[HSE06 hybrid DFT] GaN, Fe_{Ga}-O_{N}, charge +1, spin 5/2, about Cs symmetry, nucleus: N with 1 Fe at 1.94 Å and 3 Ga at 1.95 to 1.96 Å, 1.94 Å from the atom with the most spin, mean of 2 alike: smallest-magnitude principal value of the ¹⁴N hyperfine tensor = 3.51 MHz, ¹⁴N principal hyperfine coupling constant (middle by magnitude) = 3.70 MHz, largest-magnitude principal component of the nitrogen-14 hyperfine interaction = 6.74 MHz, core-polarization contribution to the ¹⁴N isotropic hyperfine coupling constant = -1.77 MHz